Crystal	System	Theory	Remark	Result
Ni(CH3CH(CH2)CH3)(tmeda)Cl adsorbed on Al-terminated Ni2Al3(10-11)	tmeda: tetramethylethylenediamine	rev-vdW-DF2	some starts fell apart, so it may be short-lived	Ni-N bond length within the adsorbate 2.07 Å; C-N bond length within the adsorbate 1.48 Å; Ni-Cl bond length within the adsorbate 2.52 Å
NiCp(NO) adsorbed on Ni-terminated δ-Ni2Si(100) (axes b < a < c) precovered with 5.7 CH3 per nm²	periodic surface cell of 1.05 square nanometres	rev-vdW-DF2	the layer rearranges into a higher form than its reference, and a lower one may exist	Ni-N bond length within the adsorbate 1.79 Å; N-O bond length within the adsorbate 1.20 Å